Calculations on Pd₄SeS₇ [P3m1] with LDA (remark: doubtful: it includes the strain energy of another functional's geometry) yield an energy of mixing from PdSe2 and PdS2 in the P-3m1 structure of 1.512 meV/atom. With r²SCAN+D3(BJ)-ATM+SOC, we obtain for a (0001) slab of Sc₄Ir₂Rh [R3̄m] (14.6 Å film) a work function of 2.8 eV. With r²SCAN+D3(BJ)-ATM, we obtain for the (100) surface of MgHg4STe4 [I-4m2] (9.1 Å film) a surface energy of 0.3 J/m2. Calculations on a (110) slab of Co₄PdNi [Amm2] (4.3 Å film) with HSE06 (remark: doubtful: the cells may be in different spin or electronic states, so their differences needn't come from the stated change) yield a net moment of 1.6 μB/atom. Calculations on Hf_Ti⁰ in HfTi₂MoN₄ [P3̄m1] (32-atom cell, from the pure elements) with r2SCAN (remark: doubtful) yield a defect formation energy of 0.4 eV. With PBEsol, we obtain for H2V2O5 [C2/m] a net moment of 0.2 μB/atom. Calculations on a two-dimensional crystal of RhSbSe₄ with HSE06 yield a calculated widest gap near the Fermi level of 1.231 eV and a calculated gap between filled and empty levels of 1.231 eV. With r²SCAN+D3(BJ), we obtain for Scᵢ⁰ in YLuSc₂O₆ [R3] (40-atom cell, from the pure elements) a defect formation energy of 3.5 eV. With PBEsol, we obtain for Ni substituting for Al (site 3 of 3) in Ag4Al3 [I4mm] (1 in 15) a substitution energy of -1.0 eV. With r2SCAN, we obtain for Ti_V in VIr₃ [Pm3̄m] (1 in 8) a substitution energy of -1.2 eV. Calculations on a (101̄0) slab of Ti₃IrCo₂ [P3̄m1] (7.3 Å film) with r2SCAN (remark: doubtful) yield a work function of 3.9 eV. With r2SCAN, we obtain for a neutral Mo vacancy (15-fold site) in Mo4Cr3 [P6/mmm] (28-atom cell) a density of states within about 0.4 eV of the Fermi level of 0.869 states/eV per atom. Calculations on the (11-20) surface of Co3AgCu2 [P3m1] (3.8 Å film) with optB88-vdW (remark: doubtful: it includes the strain energy of another functional's geometry) yield a surface energy of 2.1 J/m2. With MS1, we obtain for O_N in InGa₃N₂As₂ [Cmm2] (1 in 8) a density of states within about 0.4 eV of the Fermi level of 0.090 states/eV per atom. With PBEsol, we obtain for a (101̄0) slab of YAuSi [P6̄2m] (6.0 Å film) a calculated band gap of 0.0 eV. Calculations on MgY2S3 [I4/mmm] with PBEsol yield a volume of 20 Å³/atom. Calculations on a (010) slab of Y₆GaTe₅ [C2/m] (6.4 Å film) with r2SCAN yield a mean distance to the nearest neighbour of 2.923 Å, a distance between the film's outermost nuclei of 4.585 Å and a shortest distance between two atoms of 2.757 Å. With PBEsol, we obtain for a (001) slab of FeAl [Imma] (8.2 Å film) a surface energy of 1.9 J/m2. With r2SCAN, we obtain for W_Hf in Hf₆Zr₂N [Fm3̄m] (1 in 24) a substitution energy of 1.3 eV. With HSE06, we obtain for Oᵢ⁰ in TiTa₅C₃ [R3] (36-atom cell) a density of states within about 0.4 eV of the Fermi level of 0.259 states/eV per atom. With r²SCAN+rVV10, we obtain for MnTe₂ [P3̄m1] a Poisson's ratio (Hill average) of 0.329. Calculations on UVMoO₆ [Cm] with PET-OMat-S (machine-learned potential) yield a bulk modulus of 133 GPa. Calculations on Snᵢ⁰ in Sr₂Pt₄Ga₃Sn [P4̄m2] (30-atom cell) with HISS (remark: doubtful: a label or description may not fit the structure that was computed) yield a density of states within about 0.4 eV of the Fermi level of 0.337 states/eV per atom. Calculations on a two-dimensional crystal of TaSn₃SSe₇ [Pm] (2 layers) with HSE06+D3(BJ) yield a work function of 5.3 eV. Calculations on V_Zr⁰ (next to 3 C and 3 N) in Hf₃Zr₂C₂N₃ [Cm] (30-atom cell) with r2SCAN yield a density of states within about 0.4 eV of the Fermi level of 0.203 states/eV per atom. Calculations on infinite-layer LaNiO₂ with HSE06 yield a density of states within about 0.4 eV of the Fermi level of 0.159 states/eV per atom and a largest spin moment on one atom of 1.038 μB. Calculations on a (101̄0) slab of MgHfAs₂ [R3̄m] (5.5 Å film) with PBEsol yield a surface energy of 1.1 J/m2. Calculations on a neutral Ge vacancy (site 5 of 6) in Sn2Si2Ge3 [P1] (42-atom cell, from the pure elements) with MACE-MPA-0 (machine-learned potential) (remark: doubtful: a label or description may not fit the structure that was computed) yield a defect formation energy of 2.1 eV. Calculations on ScHf₄N₄ [I4/m] with OFR2 yield a density of states within about 0.2 eV of the Fermi level of 0.339 states/eV per atom. Calculations on Mn_Cr⁰ in a sheet of CrMnSe₄ (36-atom cell) with PBEsol+DMFT yield a largest lasting moment of a d shell in the paramagnet of 3.080 μB and a largest instantaneous moment of a d shell of 3.324 μB. With PBEsol+DMFT, we obtain for a (110) slab of MnRuCoSi [F4̄3m] (6.1 Å film) a largest lasting moment of a d shell in the paramagnet of 3.635 μB and a largest instantaneous moment of a d shell of 3.781 μB. Calculations on a (010) slab of SnSeTe [Pnma] (8.1 Å film) with PBEsol yield an electron affinity of 4.5 eV.